{"compound": "the aqueous cleavage of the Si-Ge bond of SiH(SiH3)2-GeH3 (a cluster model of SiGe) by water", "system": "3 further explicit waters, in pure water, direct path with no adduct", "method": "ωB97M-V/C-PCM//B3LYP-D4", "remark": "this method missed its lab check; in ωB97M-V/SMD it lies below a neighboring minimum, so is no barrier from that side", "Gibbs energy of the second transition state relative to the separated reactants (H transfer, 25 °C) [kJ/mol]": 141.4}
{"compound": "N on O's site in amorphous InGaZnO4 (cooled at 270 K/ps)", "system": "at an O site originally bonded to Zn at 2.00 Å, Zn at 2.00 Å, In at 2.09 Å, Ga at 2.26 Å", "method": "r2SCAN", "remark": "a learned potential made the glass; not checked against measurements, and a related check on crystals missed; a single hole may be bound too weakly; one site in one model", "transition level below conduction band (0/-1) [eV]": 0.18, "transition level above valence band (0/-1) [eV]": 0.98}
{"compound": "lone niobium atom on a free-standing one-layer 1H-MoS₂ membrane with a top-side S vacancy dimer", "method": "rev-vdW-DF2 on r²SCAN+rVV10 geometries", "remark": "the same calculation in r2SCAN+rVV10 missed its lab check", "binding energy (at its deepest site, against the free atom, positive if bound) [eV]": 6.57, "energy relative to the free atom (at the transition state for passing through) [eV]": -3.00, "energy relative to an adatom on the pristine sheet (at its deepest site) [eV]": -3.60, "energy relative to an adatom on the pristine sheet (at the transition state for passing through) [eV]": -0.03}
{"compound": "an isolated pair of neutral Se and Mo atoms", "system": "lowest electronic state found, head-on collision, by centre-of-mass energy", "method": "scalar-relativistic ωB97M-V", "remark": "not checked against measurements", "distance of closest approach (at 1 eV) [Å]": 1.805, "distance of closest approach (at 3 eV) [Å]": 1.732, "distance of closest approach (at 10 eV) [Å]": 1.586, "distance of closest approach (at 30 eV) [Å]": 1.389, "distance of closest approach (at 100 eV) [Å]": 1.123, "distance of closest approach (at 300 eV) [Å]": 0.871}
{"compound": "single Cd atom on freestanding 1H-WS₂ monolayer with one S vacancy in the top S layer", "method": "HSE06+rVV10 on r²SCAN+rVV10 geometries", "remark": "not checked against measurements; assumes that the spin changes freely", "barrier to pass through the sheet from where it lands (from above) [eV]": 6.76, "barrier to pass through the sheet from where it lands (from below) [eV]": 6.58}
{"compound": "one Co adatom on H-terminated Ru(0001) with H in every fcc hollow", "method": "r²SCAN+rVV10", "distance to the nearest H atom (at its lowest site) [Å]": 1.80, "height above the clean surface's outermost atom (at its lowest site) [Å]": 0.93, "Bader charge (at its lowest site) [e]": 0.51, "magnitude of its Hirshfeld spin moment (at its lowest site) [μB]": 2.00}
{"compound": "beta-gallium sesquioxide", "space_group": "C2/m", "system": "nitrogen atom occupying an oxygen lattice site complexed with an oxygen vacancy, charge 0, spin 1/2, on the O site with 3 Ga at a mean 1.91 Å and the O site with 4 Ga at a mean 2.01 Å, about Cs symmetry, nucleus: O with 3 Ga at 1.83 to 1.94 Å, 4.3 Å from the atom with the most spin", "method": "r²SCAN on HSE06 geometries", "remark": "this charge is never the stable one", "quadrupole coupling eQVzz/h of ¹⁷O [MHz]": 5.11, "net spin on the atom (in its Voronoi cell) [electrons]": 0.004}
{"compound": "the gas-phase dissociative electron attachment e⁻ + Ga(MeCp)Me → Ga(MeCp) + CH3⁻", "method": "B2GP-PLYP-D3(BJ)//ωB97X-D3(BJ)", "remark": "not checked against measurements", "thermochemical threshold energy at 0 K [eV]": 0.32}
{"compound": "pre-reaction adduct for gas-phase formation of H₂O and Si(OSiH₃)₃(NHC₆H₅) from C₆H₅NH₂ and Si(OH)(OSiH₃)₃", "system": "singlet; second reactant: a molecular model of a lone silanol; surface modeled: silica", "method": "ωB97X-D3(BJ)", "Si-N distance (bond that the reaction forms) [Å]": 3.27, "Si-N Mayer bond order (bond that the reaction forms)": 0.03}
{"compound": "Cu₂O(100) with 5.6×10¹⁴ cm⁻² bridging OH (copper native oxide model)", "system": "reaction [C4H9S]* + MoCl5 → Cl* + [C4H9S]MoCl4 at a full inhibitor layer of butanethiol (bound by BuSH + OH* → C4H9S* + H2O; 5.6 per nm²), 1.43 nm² cell", "method": "rev-vdW-DF2//r²SCAN+rVV10", "remark": "not checked against measurements; a higher saddle may lie on the way; a surface atom is drawn up, over an unknown barrier; from a constrained structure, not a true saddle; includes a rearrangement of the surface; the top may be a constrained point on the way into the layer", "transition-state energy (relative to the separated reactants) [eV]": 2.21}
{"compound": "Rh_5 cluster on the clean GaN(101̄0) surface", "system": "lowest form found, unreacted with the surface", "method": "rev-vdW-DF2", "remark": "the same calculation in r2SCAN+rVV10 missed its lab check; a larger cell may hold a lower, longer shape", "binding energy per atom against isolated adatoms (positive if bound) [eV]": 1.13, "energy to detach one atom as an isolated adatom [eV]": 1.68, "energy per atom relative to the bulk metal [eV]": 1.56, "binding energy per atom against free atoms (positive if bound) [eV]": 4.56, "energy to split into adsorbed clusters of 3 and 2 atoms [eV]": 1.26}
{"compound": "chlorine-terminated Si(001)-2×1 surface", "system": "reaction SiH4(g) + Cl* → H* + SiH3Cl(g) (exchange with a surface group; the two bonds swap partners) at a surface Ge atom next to Si, 2.36 nm² cell", "method": "ωB97M-V//r²SCAN+rVV10", "remark": "not checked against measurements; includes a rearrangement after desorption; other bonds change too", "desorption energy of the gaseous product [eV]": 0.05}
{"compound": "the reaction SiFI3* → SiFI2* + I* on Co/Si-terminated CoSi(100)", "method": "optB88-vdW//rev-vdW-DF2", "remark": "not checked against measurements", "reaction energy (each species adsorbed separately) [eV]": -0.50}
{"compound": "substrate-free ZrO₂ film with a thickness of 16 cation layers, cut parallel to the (101) plane of the polar Pca21 crystal", "system": "polar axis c, bare, faces named by its polarization as cut", "method": "r²SCAN on r²SCAN+rVV10 geometries", "remark": "not checked against measurements; the film left that phase as it relaxed, and what it became depends on the search", "excess energy per surface area (mean of both faces, relative to the crystal) [J/m²]": 1.898, "energy relative to the bulk monoclinic (P21/c) phase [meV per cation]": 324.5, "vacuum level at the polarization's positive face minus that at its negative face [eV]": 0.00}
{"compound": "pristine m-WO₃(001)", "system": "ordered monolayer of the amine C18H39N (R-NH2 → RNH2*, R = octadecyl), 3.69 molecules per nm², 2 per cell", "method": "optB88-vdW on rev-vdW-DF2 geometries", "remark": "this kind of calculation missed its lab check; such changes were mostly too negative", "change in work function on coating (the step in the vacuum level, with no band bending) [eV]": -1.99}
{"compound": "substitutional Sn on the B site (Sn_B) in freestanding monolayer h-BN", "method": "rev-vdW-DF2", "most stable charge with Fermi level in mid gap [e]": -1}
{"compound": "sandwich of m-phase HfO₂(010) between tungsten (110) slabs (oxygen content raised by 5.6 atoms per nm²)", "system": "O atom (bonded to 4 Hf at 2.12 to 2.39 Å; 3.5 Å from the defect's centre; 4.1 Å into the monoclinic HfO2(010) from the electrode's outer plane) at N on O's site (1.7 Å into the monoclinic HfO2(010) from the electrode's outer plane) in a stack", "method": "PBEsol ΔSCF on r²SCAN geometries", "remark": "atoms' shifts narrowly missed their lab check; one small model of the interface; the shift's zero is unsure by a few tenths of an eV", "core-level O 1s binding-energy shift (relative to the mean line 3 to 5.5 Å from the metal in the monoclinic HfO2(010) without the defect) [eV]": 0.33, "initial-state part of the O 1s shift (relative to the mean line 3 to 5.5 Å from the metal in the monoclinic HfO2(010) without the defect) [eV]": 0.33, "final-state (screening) part of the O 1s shift (relative to the mean line 3 to 5.5 Å from the metal in the monoclinic HfO2(010) without the defect) [eV]": 0.00}
{"compound": "4H-carborundum", "space_group": "P6₃mc", "system": "silicon vacancy complexed with an oxygen interstitial defect, 4H polytype, charge -1, spin 1/2, on the hexagonal site of Si, about Cs symmetry, nucleus: C with 3 Si at 1.82 to 1.84 Å, with the most spin", "method": "r²SCAN on HSE06 geometries", "remark": "in a test radical the isotropic part was over 25% off the all-electron value", "isotropic ¹³C hyperfine coupling a [MHz]": 166, "axial ¹³C hyperfine coupling b (A∥ = a + 2b) [MHz]": 61.7}
{"compound": "the reaction SiH2F* → SiH2* + F* on Si-terminated hexagonal MoSi2(10-11)", "method": "r²SCAN+rVV10//rev-vdW-DF2", "remark": "not checked against measurements; the surface itself rearranges; a pose with a barely broken bond is lower", "reaction energy (each species adsorbed separately) [eV]": -0.20}
{"compound": "bare monoclinic HfO2(001)", "system": "surface Hf atom (bonded to 6 O; 0.9 Å below the adsorbate-free surface's top heavy atom) beside reacted acetylacetone (enol) (split into C5H7O2 (on Hf) and H (on O)), coverage 0.95 per nm²", "method": "r²SCAN+rVV10", "remark": "the surface is metastable, as it has a lower form; other products may be lower", "shortest bond length Hf-O [Å]": 2.04, "longest bond length Hf-O [Å]": 2.22}
{"compound": "substitutional Si on the Co sublattice at the Σ5 (310)/[001] STGB in fluorite CoSi₂", "system": "one antisite atom per 0.89 nm²", "method": "r2SCAN", "remark": "not checked against measurements; the host has moments that may be an artifact; the fracture surfaces are metastable", "Rice-Wang change in the work of separation per antisite atom (negative if embrittling) (antisite atom at its most stable site on either fracture surface) [eV]": -0.99, "change in the work of separation per area (antisite atom at its most stable site on either fracture surface) [J/m²]": -0.18, "free-surface segregation energy from a substitutional site in bulk CoSi2 (negative if bound) (antisite atom at its most stable site on either fracture surface) [eV]": -2.23}
{"compound": "Fd-3m Ge_(1−x)As_x with x = 0.463% (2.0×10²⁰ substitutional As atoms per cm³)", "system": "periodic array of neutral dopants, at the undoped r2SCAN lattice, no spin-orbit coupling, conduction band edge taken at L", "method": "LAK on r²SCAN geometries", "remark": "not checked against measurements", "energy of the conduction valley at Γ relative to the band edge (undoped host) [eV]": 0.032, "change on doping in the energy of the conduction valley at Γ relative to the band edge [eV]": -0.071, "energy of the conduction valley at 0.81 of the way from Γ to X relative to the band edge (undoped host) [eV]": 0.301, "change on doping in the energy of the conduction valley at 0.81 of the way from Γ to X relative to the band edge [eV]": 0.003}
{"compound": "gaseous HfI(NMe2)2⁻", "system": "singlet, anion of: bis(dimethylamido)iodohafnium", "method": "B2GP-PLYP-D3(BJ)//ωB97X-D3(BJ)", "electronic energy of the triplet relative to the singlet [eV]": 0.62}
{"compound": "vacuum-separated HfO₂ (1̄11) slab containing 6 cation layers and constructed from the monoclinic structure (space group P21/c)", "system": "bare, doped with 2 Sm for Hf and 1 O vacancy per 44 Å² cell, dopants in the second cation layer", "method": "PBEsol on r²SCAN+rVV10 geometries", "remark": "not checked against measurements", "solution energy (taking up bixbyite Sm2O3 and giving off monoclinic HfO2) [eV per Sm]": 0.465, "change on doping in the vacuum-level step (face near the dopants minus far face) [eV]": 0.00}
{"compound": "gas-phase reaction GeH3(NHtBu) → GeH3 + NHtBu", "method": "a collision-limit estimate on PBE0-D3(BJ)", "remark": "not checked against measurements", "log10 of an upper bound on the high-pressure rate constant in s⁻¹ (200 °C)": -15.4, "log10 of an upper bound on the high-pressure rate constant in s⁻¹ (300 °C)": -9.4, "log10 of an upper bound on the high-pressure rate constant in s⁻¹ (400 °C)": -5.2}
{"compound": "InGaZnO₄:Zr (R3m) at a doping concentration of 7.7×10²⁰ cm⁻³ (6.25% of Zn replaced)", "system": "crystal with Ga and Zn in separate layers, periodic array of neutral dopants, at the undoped r2SCAN lattice, no spin-orbit coupling", "method": "LAK on r²SCAN geometries", "remark": "not checked against measurements", "dopant scattering potential for electrons (rms matrix element times cell volume, between states 0.60 Å⁻¹ apart and 1.09 eV from the band edge) [eV Å³]": 13}
{"compound": "LiCaSn", "space_group": "P6̄m2", "system": "r2SCAN structure", "method": "PBEsol + Boltzmann transport with a constant mean free path", "remark": "the same calculation in r2SCAN missed its lab check", "ordinary weak-field Hall coefficient at 295 K (negative if electron-like) (field along a) [×10⁻¹⁰ m³/C]": 15.2, "ordinary weak-field Hall coefficient at 295 K (negative if electron-like) (field along c) [×10⁻¹⁰ m³/C]": 14.9, "ordinary weak-field Hall coefficient at 295 K (negative if electron-like) (averaged over directions) [×10⁻¹⁰ m³/C]": 15.1}
{"compound": "vapor-phase elimination of atomic F from NbF₂Cl to give NbFCl", "method": "ωB97M-V//ωB97X-D3(BJ)", "remark": "not checked against measurements", "bond dissociation energy at 0 K [eV]": 5.92}
{"compound": "F dopant at the O site of amorphous In-Ga-O with cation ratio In:Ga = 1:1", "system": "Fermi level at the conduction band minimum, against ½F2 and ½O2", "method": "HISS", "remark": "a learned potential made the glass; not checked against measurements; some sites trap no further electrons; some of its traps are shallow in r2SCAN, and may ionise in a larger cell", "standard deviation over sites of the formation energy (charge -1) [eV]": 0.65}
{"compound": "SiH₂OH* → SiH₂* + OH* on Mo(321)", "method": "rev-vdW-DF2", "remark": "not checked against measurements", "reaction energy (each species adsorbed separately) [eV]": -0.65}
{"compound": "copper dialuminide (CuAl₂)", "space_group": "I4/mcm", "system": "C-C pair (interstitial C), θ phase structure, 96-site supercell", "method": "r2SCAN", "remark": "not checked against measurements", "binding energy (of the most stable configuration found, positive if they attract) [eV]": 0.517}
{"compound": "rutile TiO2 with 1 La for Ti and 1 interstitial H in 16 formula units", "system": "lowest arrangement found, stress-free, space group P1, the ideal rutile cell's axes a ≤ b", "method": "PBEsol on r²SCAN+rVV10 geometries", "remark": "this method missed its lab check; the rutile cell is partly reconstructed; the rutile cell can't hold a distortion that may lower it", "optical permittivity along a": 6.82, "optical permittivity along b": 6.81, "optical permittivity along c": 7.93}